r2SCAN predicts that B1 yttrium arsenide has a shear modulus of 57 GPa and a Young's modulus of 140 GPa.